First-principles data

A 2D form of In3Al2GaS6 was studied in GGA-PBE (remark: doubtful: it includes the strain energy of another functional's geometry), where its mixing enthalpy ΔH_mix with respect to InGaS2 and InAlS2 in the same 2D structure equals -5.304 meV per atom.

A 2D form of In3AlGa2S6 was studied in SevenNet-l3i5 (machine-learned potential) (remark: doubtful: the cell and its end members may not have kept one structure), where its mixing enthalpy ΔH_mix with respect to InGaS2 and InAlS2 in the same 2D structure equals -6.802 meV per atom.